[RPBE on r²SCAN geometries] WSi2 (#139), Pd interstitial (remark: not checked against measurements; may not be converged with the cell's size): Pd defect formation energy (reference: elemental bulk Pd) = 4.12 eV
[PBEsol on r²SCAN geometries] an extra Ir atom in amorphous silicon oxycarbide with 9% C and no H, charge +3, Fermi level at mid-gap, mean over cells' lowest sites (remark: not checked against measurements; the glass is a bond-switching model): formation energy in the Ir-rich limit (bulk Ir reference) = 8.29 eV, formation energy with μ_Ir set to the energy of an isolated Ir atom = -0.09 eV
[DFT-r2SCAN] RhAl (#221), Na incorporated on the Al sublattice, chemical potentials bounded by the elemental phases or spontaneous vacancy formation, competing compounds not considered (remark: not checked against measurements): solution energy of Na under Rh-rich conditions, relative to bulk Na = 0.18 eV, solution energy of Na under Al-rich conditions, relative to bulk Na = 1.96 eV
[optB86b-vdW on r²SCAN geometries] WC (#187), Sn interstitial (remark: not checked against measurements; it pushes an atom of C off its site): Sn defect formation energy (reference: elemental bulk Sn) = 13.57 eV
[RPBE on r²SCAN geometries] RuTi (#221), Mn incorporated on the Ru sublattice (remark: not checked against measurements): dissolution energy of Mn with elemental bulk Mn and Ru as reference states = 0.72 eV
[DFT-r2SCAN] interstitial Be in amorphous Ru37Ta37N26, inserted into the largest voids, then relaxed, average over sites (remark: not checked against measurements; a learned potential made the glass): formation energy in the Be-rich limit (bulk Be reference) = -0.27 eV
[DFT-r2SCAN] HfC (#225), Sb incorporated on the Hf sublattice (remark: not checked against measurements): dissolution energy of Sb with elemental bulk Sb and Hf as reference states = 6.91 eV
[PBEsol on r²SCAN geometries] interstitial Sn in amorphous Ni50Ta50, inserted into the largest voids, then relaxed, average over sites (remark: not checked against measurements; a learned potential made the glass): formation energy in the Sn-rich limit (bulk Sn reference) = 0.73 eV
[PBEsol on r²SCAN geometries] Os (P63/mmc), Mn on Os's site (remark: not checked against measurements): Mn defect formation energy (reference: elemental bulk Mn) = -0.16 eV
[RPBE on r²SCAN geometries] TaB2 (#191), Bi incorporated on the Ta sublattice (remark: not checked against measurements): dissolution energy of Bi with elemental bulk Bi and Ta as reference states = 8.18 eV
[RPBE on r²SCAN geometries] MoC (P-6m2), La on Mo's site (remark: not checked against measurements): dissolution energy of La with elemental bulk La and Mo as reference states = 5.91 eV
[HSE06 on r²SCAN geometries] sp²-bonded amorphous BN with a single Sb interstitial, charge +2, Fermi level at the gap centre, ⟨lowest-energy site⟩ averaged over the simulation cells (remark: not checked against measurements; the glass is a bond-switching model; the glass settled further in some cells): formation energy with μ_Sb set to the energy of an isolated Sb atom = 0.00 eV
[optB86b-vdW on r²SCAN geometries] HfB2 (#191), Si incorporated on the B sublattice, chemical potentials bounded by the elemental phases or spontaneous vacancy formation, competing compounds not considered (remark: not checked against measurements; may not be converged with the cell's size): solution energy of Si under Hf-rich conditions, relative to bulk Si = 1.18 eV, solution energy of Si under B-rich conditions, relative to bulk Si = 2.74 eV
[PBEsol on r²SCAN geometries] interstitial Ni atom in a-SiO2 with an OH:Si ratio of 1:6, charge -1, Fermi level at the gap centre, ⟨lowest-energy site⟩ averaged over the simulation cells (remark: not checked against measurements; the glass is a bond-switching model; the glass settled further in some cells): formation energy in the Ni-rich limit (bulk Ni reference) = 4.56 eV, formation energy with μ_Ni set to the energy of an isolated Ni atom = -0.90 eV
[PBEsol on r²SCAN geometries] interstitial Ir in amorphous GeS2, charge +3, Fermi level at the gap centre, ⟨lowest-energy site⟩ averaged over the simulation cells (remark: not checked against measurements; a learned potential made the glass; charge or spin leaves the guest in some cells; the guest binds to a flaw of the glass in some cells): formation energy in the Ir-rich limit (bulk Ir reference) = 2.54 eV, formation energy with μ_Ir set to the energy of an isolated Ir atom = -5.83 eV
[DFT-r2SCAN] TiSi2 (Fddd), I trapped at a vacancy of Si, I next to 5 Ti and 9 Si, including the vacancy's formation, I taken from HI with release of H2, removed Si referred to the pure element (remark: not checked against measurements): dissolution energy neglecting zero-point vibrations = 2.71 eV, ZPE-corrected solution energy = 2.73 eV
[RPBE on r²SCAN geometries] interstitial Bi in amorphous Ru37Ta37N26, inserted into the largest voids, then relaxed, average over sites (remark: not checked against measurements; a learned potential made the glass): formation energy in the Bi-rich limit (bulk Bi reference) = 2.63 eV
[DFT-r2SCAN] RhSi (#62), Ru incorporated on the Rh sublattice (remark: not checked against measurements): dissolution energy of Ru with elemental bulk Ru and Rh as reference states = 0.51 eV
[PBEsol on r²SCAN geometries] TaN (#189), Ni incorporated on the N sublattice (remark: not checked against measurements; may not be converged with the cell's size): solution energy of Ni relative to bulk Ni and N2 = 6.33 eV
[RPBE on r²SCAN geometries] PtAl2 (#225), Cd incorporated on the Pt sublattice (remark: not checked against measurements): dissolution energy of Cd with elemental bulk Cd and Pt as reference states = 3.23 eV
[PBEsol on rescaled r²SCAN geometries] Al3Sc (#221), Br interstitial, ground-state configuration, Br kicks out Al and occupies its site, 9 Al + 4 Sc neighbours, host Al off lattice sites, μ_Br from Br2(g) (remark: not checked against measurements): dissolution energy neglecting zero-point vibrations = 4.08 eV, ΔE_sol (with r2SCAN ZPE correction) = 4.09 eV
[PBEsol on rescaled r²SCAN geometries] ZrSi2 (#63), F bound to the Si vacancy, symmetry-distinct Si site of lowest energy, 2 F–Zr and 3 F–Si contacts, vacancy creation included, F2 gas and elemental Si as reservoirs (remark: not checked against measurements): dissolution energy neglecting zero-point vibrations = -1.26 eV, ΔE_sol (with r2SCAN ZPE correction) = -1.24 eV
[PBEsol on r²SCAN geometries] Ni3Si (Pm-3m), Al on Si's site, rich limits set by the pure elements or spontaneous vacancies, ignoring other compounds (remark: not checked against measurements): solution energy of Al under Ni-rich conditions, relative to bulk Al = -1.84 eV, solution energy of Al under Si-rich conditions, relative to bulk Al = 0.28 eV
[PBEsol on r²SCAN geometries] interstitial P in amorphous NbN, inserted into the largest voids, then relaxed, average over sites (remark: not checked against measurements; a learned potential made the glass; the glass settled further at some sites): formation energy in the P-rich limit (bulk P reference) = 0.58 eV